Simulation summary

Compound  Space group  System  Theory  Remark  Result
α-cristobalite SiO2(101) with 4.9 single silanols per nm²  -  C atom (in C8H19HfN2O2; bonded to 3 H and C; C-C 1.49 Å) of the adsorbed product of the step O-Hf(NEtMe)3* + AcOH → O-Hf(NEtMe)2(OAc)* + HNEtMe (earlier: Hf(NEtMe)4 binds at O-H and loses NEtMe as HNEtMe), coverage 0.61 per nm²  r²SCAN on r²SCAN+rVV10 geometries  the product may have lower forms  ground-state QTAIM charge of C 0.00 e; net Bader charge of the core-ionized carbon atom, core-hole charge included -1.10 e; ΔN_Bader of the adsorbate (core-hole state minus ground state, overestimates charge transfer) 0.06
4H-SiC  No. 186  O incorporated on the C sublattice complexed with Al incorporated on the Si sublattice (OC–AlSi), 4H structure, charge state +1, at the silicon site coordinated by 4 C at 1.88 to 1.89 Å and the carbon site coordinated by 4 Si at 1.88 to 1.90 Å  r2SCAN  -  C Bader charge (mean of 2 atoms, 2.4 Å from defect centre) -2.78 e; net atomic charge from Bader analysis for one C atom 2.5 Å from the center of the defect -2.79 e; Si Bader charge (mean of 3 atoms, 2.5 Å from defect centre) 2.76 e; net atomic charge from Bader analysis for one C atom 2.9 Å from the center of the defect -2.72 e; C Bader charge (mean of 2 atoms, 3.2 Å from defect centre) -2.72 e; C Bader charge (mean of 2 atoms, 3.7 Å from defect centre) -2.73 e
uncovered, distorted (100) face of TaN in its cubic phase  -  C atom (bonded to 3 H and N; one of 4 alike) of intact adsorbed Hf(NEtMe)4, surface concentration Γ = 0.65 nm⁻²  r²SCAN on r²SCAN+rVV10 geometries  the thin slab distorts; the surface is metastable, as it has a lower form  ground-state QTAIM charge of C 0.29 e; initial-state ΔBE(C 1s) range across like atoms (max − min) 0.36 eV
hydroxyl-terminated α-Al₂O₃(0001) at a bridging OH coverage of 15.3 nm⁻²  -  C atom (in a molecule with no bond to the surface; bonded to H, 2 C and Ru; one of 10 alike) of intact adsorbed RuCp2, surface concentration Γ = 0.73 nm⁻²  r²SCAN on r²SCAN+rVV10 geometries  -  ground-state QTAIM charge of C -0.08 e; net Bader charge of the core-ionized carbon atom, core-hole charge included -1.23 e; ΔN_Bader of the adsorbate (core-hole state minus ground state, overestimates charge transfer) 0.05; initial-state ΔBE(C 1s) range across like atoms (max − min) 0.22 eV
amorphous HfO₂ bearing 6.7 fluorine atoms per square nanometer  -  C atom (bonded to 3 H and Si; one of 3 alike) of intact adsorbed SiHMe3, surface concentration Γ = 0.84 nm⁻²  r²SCAN on r²SCAN+rVV10 geometries  one small patch, and a learned potential made the glass; the surface is metastable, as it has a lower form  ground-state QTAIM charge of C -0.75 e; net Bader charge of the core-ionized carbon atom, core-hole charge included -1.42 e; ΔN_Bader of the adsorbate (core-hole state minus ground state, overestimates charge transfer) 0.08; initial-state ΔBE(C 1s) range across like atoms (max − min) 0.11 eV